Calculated properties

## IrAl3(0001) surface in #194, 15.5 Å film
hybrid DFT (HSE06) results
density of states within about 0.2 eV of the Fermi level: 0.374 states/eV per atom

## Pd8AuSn2 in Immm, (001) surface, 17.9 Å film
DFT (r2SCAN) results
density of states within about 0.2 eV of the Fermi level: 0.410 states/eV per atom